DFT results

Task: estimate the HSE result for a (110) slab of intermetallic MgScAu2 (~9 Å thick, outermost Au replaced by Ag).
Answer: density of electronic states g(E) within roughly 0.2 eV on either side of the Fermi level 0.428 states/eV per atom

Task: estimate the r²SCAN result for an antimony atom occupying a vanadium lattice site (Sb_V) in orthorhombic magnesium vanadium oxide (MgVO3) (space group Cmcm, orthorhombic) (1 out of 6).
Answer: unit cell dimension a 5.275 Å, unit cell dimension b 10.22 Å, unit-cell edge length c 5.298 Å, avg. dopant–NN distance 1.864 Å and per-atom volume change ΔV/V0 3.029 %

Q: What does r2SCAN+rVV10 give for a hydrogen atom occupying an oxygen lattice site (HO) (site 2 of 4) in orthorhombic ordered Sr0.5Ca0.5RuO3 (space group Amm2, orthorhombic) (1 out of 18)?
A: The density of electronic states g(E) within roughly 0.4 eV on either side of the Fermi level is 0.647 states/eV per atom.

Task: estimate the r²SCAN result for the neutral tin self-interstitial (Sn_i) in triclinic tin germanide (SnGe13) (space group P1, triclinic) (simulation box of 28 atoms) (remark: doubtful: a label or description may not fit the structure that was computed).
Answer: density of electronic states g(E) within roughly 0.4 eV on either side of the Fermi level 0.138 states/eV per atom

Q: What does HSE give for monoclinic ScZr3Sb2P2 (space group Cm, monoclinic)?
A: The density of electronic states g(E) within roughly 0.4 eV on either side of the Fermi level is 0.379 states/eV per atom.

Q: What does HSE12 give for an ultrathin sheet of monoclinic ordered MoSe0.5Te1.5 (space group P2/m, monoclinic) (1 ML)?
A: The computed minimum direct band gap is 1.743 eV.

Task: estimate the SevenNet-0 (machine-learned potential) result for a (100) slab of tetragonal intermetallic CuGaAl (space group P4/nmm, tetragonal) (10.2 Å thick layer).
Answer: surface energy γ 0.82 J m⁻²

Task: estimate the DFT-LDA result for a neutral interstitial fluorine atom (F_i) in tetragonal NaGaGeO4 (space group I-4, tetragonal) (35-atom host supercell, chemical potentials taken from the elemental phases) (remark: doubtful: it includes the strain energy of another functional's geometry).
Answer: E_form -0.41 eV